Calculated properties

formula  space group  system  functional  remark  result
W(NtBu)2(NMe2)2 adsorbed on bare NiSi(010), in the setting Pnma, whose b is the shortest axis  -  coverage 0.44 per nm², intact  vdW-DF2  partly dissociated, with a bond stretched by over 18%; the thin slab distorts; the surface is metastable, as it has a lower form  shortest bond from adsorbate W to surface Ni 2.59 Å
SiO$_2$(101) (α-cristobalite, single SiOH: 4.9 nm⁻²)  -  surface O atom (bonded to H and Si, and to Ru of the adsorbate; 0.3 Å below the adsorbate-free surface's top heavy atom) beside the adsorbed product of the step Ru(chd)(CO)3 → Ru(chd)(CO)2* + CO (chd = 1,3-cyclohexadiene), areal coverage of 0.61 per square nanometer  PBEsol ΔSCF on r²SCAN+rVV10 geometries  its lab check passed, but had no case like this; the product may have lower forms  core-level O 1s binding energy (from the vacuum level of the adsorbate-free surface, calibrated to one measured line) 538.74 eV; core-level O 1s binding-energy shift (relative to the substrate's own line) 0.80 eV
Si  -  Al$_\text{Si}$ defect, -1 charge state, 1 × 10²⁰ defects per cm³, excluding phonon scattering by free carriers  r²SCAN + T-matrix and Boltzmann transport  this method missed its lab check on dopants that give free carriers  mean phonon-defect scattering rate (1 THz) 0.018 ns⁻¹; mean phonon-defect scattering rate (1.5 THz) 0.094 ns⁻¹; mean phonon-defect scattering rate (2 THz) 0.33 ns⁻¹; mean phonon-defect scattering rate (3 THz) 3.3 ns⁻¹; mean phonon-defect scattering rate (4 THz) 40 ns⁻¹; mean phonon-defect scattering rate (6 THz) 34 ns⁻¹
gas-phase dissociative ionization e⁻ + Si(OH)(OMe)3 → Si(OMe)3 + OH⁺ + 2 e⁻  -  -  B2GP-PLYP-D3(BJ)//ωB97X-D3(BJ)  not checked against measurements  thermochemical threshold energy at 0 K 18.77 eV
scandium replacing aluminum paired with oxygen replacing nitrogen at the 180-degree domain wall on (21-30) in wurtzite AlN  -  IDB*-type boundary kinked every 2½ cells, advancing by displacement of its kinks, defect in the +1 charge state occupying (0.333, 0.667, 0) and (0.333, 0.667, -0.5) of the non-polar parent structure's cell, 82 Å² of wall per defect  r²SCAN+rVV10  -  shortest bond of Sc (at its best place at the wall) 1.99 Å; Bader charge of Sc (at its best place at the wall) 1.91 e; shortest bond of O (at its best place at the wall) 1.88 Å; Bader charge of O (at its best place at the wall) -1.74 e; shortest bond of Sc (in its preferred domain) 2.01 Å; Bader charge of Sc (in its preferred domain) 1.90 e
isolated neutral Ga–Ga diatomic system  -  zero of energy at infinitely separated atoms, lowest electronic state obtained  scalar-relativistic ωB97M-V  not checked against measurements  interaction energy (0.25 Å apart) 9829.2 eV; interaction energy (0.3 Å apart) 6469.5 eV; interaction energy (0.35 Å apart) 4302.4 eV; interaction energy (0.4 Å apart) 2920.4 eV; interaction energy (0.45 Å apart) 2062.6 eV; interaction energy (0.5 Å apart) 1507.5 eV
ordered Hf$_{0.5}$Zr$_{0.5}$O$_2$  No. 4  As$_\text{Hf}$ defect, alloy with ordered site occupancies  DD-RSH-CAM  this method missed its lab check  transition level above valence band (+1/-1) 3.28 eV; transition level below conduction band (+1/-1) 3.46 eV
baddeleyite-type HfO$_2$  -  S$_\text{O}$ defect, O site in a shell of 3 Hf, mean radius 2.08 Å, charge states +8 and +7 with net moments of 0 μB and 1 μB respectively  HISS  it has rearranged away from the named sites; the same atoms are lower as another defect; one charge is never the lowest (negative U); an unsure charge correction; one vibration describes it poorly; such values missed their lab check  Huang Rhys factor (charge +8, from the geometry of charge +7) 94; effective phonon energy (charge +8, along the +8/+7 configuration coordinate) 33 meV; Huang Rhys factor (charge +7, from the geometry of charge +8) 76; effective phonon energy (charge +7, along the +8/+7 configuration coordinate) 34 meV
a-Sn-Zn-O (Sn:Zn = 1:2) containing an H_i defect  -  H attached to Zn (1.71 Å) and a second Zn (1.72 Å), 2.60 Å from the closest O, charge state q = -1  r²SCAN  a learned potential made the glass; this method's wavenumbers just missed their lab check  highest harmonic wavenumber of H 1566 cm-1; Bader charge of H -0.45 e
substitutional Al on Cu sites at the θ-CuAl$_2$ (101)[010] symmetric tilt boundary  -  segregant areal density 1.08 nm^-2  r²SCAN  a lower structure of the clean boundary exists; the solute's site lies off the boundary plane  shortest Al-Cu distance 2.45 Å; shortest Al-Al distance 2.59 Å; expansion normal to the boundary, relative to the clean one 0.05 Å
amorphous In-Ga-Zn-O (In:Ga:Zn = 3:1:2)  -  O atom (of a hydroxyl; neighbours In at 2.12 Å (which has 5 O), In at 2.14 Å (5 O); H at 0.981 Å; 0.98 Å from the defect) at interstitial H (charge +1; as a hydroxyl; nearest metals In at 2.6 Å, In at 2.7 Å, In at 2.7 Å, Zn at 2.9 Å and Ga at 3.0 Å)  HSE06 on r²SCAN geometries  such values missed their lab check; a learned potential made the glass; the structure isn't a minimum in HSE06  quadrupole coupling C_Q of ¹⁷O 6.69 MHz; field-gradient asymmetry η 0.59
gaseous AlMe2(CH2tBu)  -  name: dimethyl(neopentyl)aluminium  ωB97M-V//ωB97X-D3(BJ)  -  C 2p share of the orbital emptied by vertical ionization 78 %; Al 3p share of the orbital emptied by vertical ionization 8 %; H 1s share of the orbital emptied by vertical ionization 7 %; C 2s share of the orbital emptied by vertical ionization 4 %; root-mean-square radius of the orbital emptied by vertical ionization 2.1 Å
gaseous Se(OH)  -  name: hydroxoselenium  binary-encounter-Bethe (BEB) theory on Hartree-Fock orbitals with an ωB97M-V threshold  not checked against measurements  total electron-impact ionization cross section at 10 eV 0.0946 Å²; total electron-impact ionization cross section at 12 eV 0.550 Å²; total electron-impact ionization cross section at 15 eV 1.26 Å²; total electron-impact ionization cross section at 20 eV 2.47 Å²; total electron-impact ionization cross section at 30 eV 4.15 Å²; total electron-impact ionization cross section at 50 eV 5.44 Å²
gaseous MoCp2H  -  name: bis(cyclopentadienyl)hydridomolybdenum  binary-encounter-Bethe (BEB) theory on Hartree-Fock orbitals with an ωB97M-V threshold  not checked against measurements; Hartree-Fock's electronic state may differ from DFT's  total electron-impact ionization cross section at 50 eV 26.4 Å²; total electron-impact ionization cross section at 70 eV 27.7 Å²; total electron-impact ionization cross section at 100 eV 26.8 Å²; total electron-impact ionization cross section at 200 eV 21.1 Å²; total electron-impact ionization cross section at 500 eV 12.4 Å²; total electron-impact ionization cross section at 1000 eV 7.48 Å²
(-111)-oriented monoclinic ZrO$_2$ after surface hydroxylation (4.5 × 10¹⁴ OH/cm² in bridging sites)  -  O atom (bonded to H and C, and to Zr of the surface; donating an H bond to O) of intact adsorbed iPrOH, areal coverage of 0.75 per square nanometer  r²SCAN ΔSCF on r²SCAN+rVV10 geometries  its lab check passed, but had no case like this; a bond of the surface opens  core-level O 1s binding energy (from the vacuum level of the adsorbate-free surface, calibrated to one measured line) 537.05 eV; core-level O 1s binding-energy shift (relative to the substrate's own line) 2.39 eV; initial-state part of the O 1s shift (relative to the substrate's own line) 1.27 eV; final-state (screening) part of the O 1s shift (relative to the substrate's own line) 1.12 eV
the gas-phase dissociative ionization e⁻ + SiH2MeCl → SiHMeCl⁺ + H + 2 e⁻  -  -  PBE0-D3(BJ)//ωB97X-D3(BJ)  not checked against measurements  thermochemical threshold energy at 0 K 11.03 eV
amorphous In-Ga-Zn-O (In:Ga:Zn = 10:1:1)  -  O atom (bonded to 3 In; 3.99 Å from the defect) at interstitial H (charge -1; as a hydroxyl; nearest metals In at 2.5 Å, In at 2.6 Å, In at 2.8 Å, In at 2.8 Å and Zn at 3.4 Å)  r²SCAN  not checked against measurements; a learned potential made the glass; it may ionize in a larger cell; metals trap two of the electrons, and in HSE06 such forms are almost never as stable as charge +1; without the cell's charged background, about 0.2 eV higher per unit of positive charge; with the core hole its sign may differ  initial-state O 1s binding-energy shift (relative to its element's mean in the defect-free film) 0.13 eV; initial-state O 1s binding-energy shift (relative to the same atom without the defect) 0.13 eV
pristine Ge(001)(2×1)  -  band of the Ge-H stretch of GeH bonded to three Ge (one mode per cell) at the reacting site after the step Si2H6(g) → Si2H5* + H* (at neighbouring atoms of two dimers in one row (bare Ge and bare Ge)), 2.6 nm² surface cell  rev-vdW-DF2  not checked against measurements; the product may have lower forms  infrared intensity (per cell, field normal to the surface) 20 km/mol
gas-phase reaction Hf(CH3O)(MeCp)2(CH3) → Hf(HCHO)(MeCp)2 + CH4  -  -  ωB97M(2)//PBE0-D3(BJ)  not checked against measurements  reaction enthalpy at 298 K 98.9 kJ/mol
prereaction complex for the ligand exchange PtCl2(CO)2(g) + AlI3(g) → PtClI(CO)2(g) + AlClI2(g)  -  multiplicity: singlet  PW6B95-D3(BJ)//ωB97X-D3(BJ)  not checked against measurements  enthalpy at 298 K relative to the separated reactants -79.3 kJ/mol
isolated neutral Co–Ni atom pair  -  zero of energy at infinitely separated atoms, lowest electronic state obtained  scalar-relativistic Hartree-Fock  not checked against measurements  interaction energy (0.25 Å apart) 8061.4 eV; interaction energy (0.3 Å apart) 5213.9 eV; interaction energy (0.35 Å apart) 3558.2 eV; interaction energy (0.4 Å apart) 2477.6 eV; interaction energy (0.45 Å apart) 1692.1 eV; interaction energy (0.5 Å apart) 1177.3 eV
gaseous PtI3  -  name: platinum triiodide  binary-encounter-Bethe (BEB) theory on Hartree-Fock orbitals with an ωB97M-V threshold  not checked against measurements; Hartree-Fock's electronic state may differ from DFT's  total electron-impact ionization cross section at 10 eV 0.195 Å²; total electron-impact ionization cross section at 12 eV 1.74 Å²; total electron-impact ionization cross section at 15 eV 5.11 Å²; total electron-impact ionization cross section at 20 eV 10.1 Å²; total electron-impact ionization cross section at 30 eV 15.8 Å²; total electron-impact ionization cross section at 50 eV 19.4 Å²
alpha-Al2O3  R-3c  N on O's site next to a vacancy of O, charge +3, atom: Al with 3 O at 1.75 to 1.76 Å and 1 N at 1.80 Å, 1.8 Å from the defect  PBEsol ΔSCF on r²SCAN geometries  such values missed their lab check, which had only other elements  core-level Al 2p binding-energy shift (relative to the perfect crystal) 0.78 eV
amorphous WO$_3$ with 4.1 OH/nm² (model of the native oxide on W)  -  reaction BuSH → SBu* + H* (by S-H scission; BuSH = butanethiol), surface cell area 1.46 nm²  ωB97M-V//r²SCAN+rVV10  r2SCAN+rVV10 missed its lab check on barriers; one patch of a glass that a learned potential made  activation barrier (from the adsorbed state) 1.37 eV; transition-state energy (relative to the separated reactants) 0.52 eV
amorphous Si$_3$N$_4$ with areal densities of 4.3 × 10¹⁴ NH$_2$/cm² and 4.3 × 10¹⁴ NH/cm²  -  Al atom (bonded to 3 C, and to N of the surface) of intact adsorbed AlMe3, areal coverage of 0.86 per square nanometer  r²SCAN on r²SCAN+rVV10 geometries  one small patch, and a learned potential made the glass; the surface is metastable, as it has a lower form  Bader charge of Al (ground state) 2.31 e; Bader charge of Al (with the core hole, counting its charge) 2.38 e; adsorbate's gain of Bader electrons with the core hole (which overstates the charge transfer) 0.19
reaction Ru(C2H5)Cp(CO)2* → Ru(cyclo[CCHCHCHCH])(C2H5)(CO)2* + H* on Ru(0001) precovered with 3.8 NH per nm²  -  supercell area of 1.59 nm²  harmonic transition-state theory on RPBE//rev-vdW-DF2  the barrier may be too high, as the path starts above the reactants' lowest state; may be too fast, as any rise to the separated fragments isn't counted; the reactant is unbound in this method, so this means little  log10 of the forward rate constant in s⁻¹ (200 °C) 8.3; log10 of the forward rate constant in s⁻¹ (300 °C) 9.1; log10 of the forward rate constant in s⁻¹ (400 °C) 9.7
SiBr* on Si-terminated tetragonal MoSi$_2$(112) with O* preadsorbed at 12.1 nm⁻²  -  supercell area of 1.24 nm²  rev-vdW-DF2  the surface itself rearranges; the layer has a lower arrangement that the search missed; may include a further rebuilding of the surface  net Bader charge on the adsorbate -0.04 e; work function change on adsorption -0.06 eV; highest harmonic wavenumber of the adsorbate 329 cm-1
tungsten at the coincidence-lattice interface of copper (111) with the (0001) face of β-phase Si$_3$N$_4$  -  site of lowest segregation energy, one solute atom per 0.50 nm², near-coincidence match of 9:1 surface cells, in-plane rotation 0°, misfit accommodated by straining Si$_3$N$_4$ -0.3% and -0.3%  r²SCAN  an idealized interface, with no sites tried inside the Si3N4  shortest W-N distance from the solute 1.96 Å; shortest W-Cu distance from the solute 2.49 Å; shortest W-Si distance from the solute 2.58 Å; Bader charge of the W solute 0.83 e; Hirshfeld magnetic moment of the W solute 0.00 μB; Voronoi volume of the W solute 12.6 Å³
OZn  -  C$_\text{O}$ defect, charge 0, spin 1, about C1 symmetry, nucleus: Zn with 3 O at 1.96 to 2.00 Å and 1 C at 2.01 Å, 2.01 Å from the atom with the most spin  r²SCAN on HSE06 geometries  the isotropic part lacks core polarization  isotropic ⁶⁷Zn hyperfine coupling a 12.9 MHz; axial ⁶⁷Zn hyperfine coupling b (A∥ = a + 2b) 4.81 MHz
isolated neutral Ge–Ta atom pair  -  zero of energy at infinitely separated atoms, lowest electronic state obtained  scalar-relativistic ωB97M-V  not checked against measurements; lacks spin-orbit coupling, which matters here  interaction energy (1 Å apart) 177.1 eV; interaction energy (1.1 Å apart) 111.8 eV; interaction energy (1.2 Å apart) 71.06 eV; interaction energy (1.3 Å apart) 45.47 eV; interaction energy (1.4 Å apart) 29.21 eV; interaction energy (1.5 Å apart) 18.48 eV
GaInO$_4$Zn  No. 160  Ti$_\text{Ga}$ defect, ordered cell, q = +1, no phonon-electron scattering, n$_{def}$ = 1e20 cm⁻³, isotropic average  PBEsol (partly with r²SCAN force constants) + T-matrix and Boltzmann transport  the same calculation in r2SCAN missed its lab check on dopants that give free carriers; the defect's scattering is probably a little low; the real, disordered material conducts heat much less well  lattice thermal conductivity at 200 K 38.8 W/(m K); lattice thermal conductivity at 400 K 15.8 W/(m K); lattice thermal conductivity at 600 K 9.85 W/(m K)
Σ13 CSL boundary in fcc Cu (symmetric tilt, (510) plane, [001] axis)  -  -  LAK + Landauer transport  the same calculation in r2SCAN missed its lab check  specific resistance 0.115 fΩ m²; mean electron reflection probability 11.5 %; Landauer conductance per area 0.9970 ×10¹⁵ S/m²